Simulation summary

crystal & theory & remark & E$_{elec}$(products) − E$_{elec}$(reactants) [eV] & ΔG at 200 °C with each gas at 1 bar [eV] & ΔG at 300 °C with each gas at 1 bar [eV] & ΔG at 400 °C with each gas at 1 bar [eV] \\
\hline
the reaction ZrBr4(g) + 4 SiH2I2(g) → ZrSi2(s) + 2 SiBr2(g) + 4 H2(g) + 8 I(g) & RPBE//rev-vdW-DF2 & this method missed its lab check, putting depositions too far uphill & 16.55 & 11.90 & 10.96 & 10.02 \\